DFT results

formula, system, method, shortest bond from adsorbate C to surface Ru [Å]
benzene adsorbed on bare Ru(0001), "coverage 0.99 × 10¹⁴ cm⁻², molecular state", rev-vdW-DF2, 2.15